Within r2SCAN, interstitial H in amorphous In-Ga-Zn oxide (In:Ga:Zn = 3:1:2) (charge -1, as a hydroxyl whose O is bonded to Ga at 1.83 Å, In at 2.19 Å, with the next O 2.02 Å from H) (remark: a learned potential made the glass; this method's wavenumbers just missed their lab check) is found to have a harmonic wavenumber of the O–H stretching mode of 3562 cm-1, a length of the O–H bond of 0.973 Å and a H Bader charge of 0.59 e. Within r2SCAN, hydrogen interstitial defect in a-In-Ga-O, In/Ga = 1/1 (-1 charge state, Ga–OH–In hydroxyl, d(Ga–O) = 1.92 Å, d(In–O) = 2.17 Å, d(H···O) = 2.43 Å to the next O) (remark: a learned potential made the glass; this method's wavenumbers just missed their lab check) is found to have a harmonic wavenumber of the O–H stretching mode of 3613 cm-1, a length of the O–H bond of 0.974 Å and a H Bader charge of 0.59 e. hydrogen interstitial (H_i) in a-In-Ga-Zn-O with In:Ga:Zn = 2:1:1 (charge +1, H bonded to an O whose neighbours are Zn at 2.01 Å, In at 2.29 Å, In at 2.40 Å, next O at 1.77 Å from the H) was studied in r2SCAN (remark: a learned potential made the glass; this method's wavenumbers just missed their lab check), where its harmonic wavenumber of the O–H stretching mode equals 3179 cm-1, its length of the O–H bond equals 0.993 Å and its H Bader charge equals 0.59 e. hydrogen interstitial (H_i) in a-In-Ga-Zn-O with In:Ga:Zn = 2:2:1 (q = -1, O–H configuration, O bonds to Zn/Ga/In of 1.99/2.05/2.24 Å, second-shortest H–O distance 1.77 Å) was studied in r2SCAN (remark: a learned potential made the glass; this method's wavenumbers just missed their lab check), where its harmonic wavenumber of the O–H stretching mode equals 3406 cm-1, its length of the O–H bond equals 0.977 Å and its H Bader charge equals 0.58 e.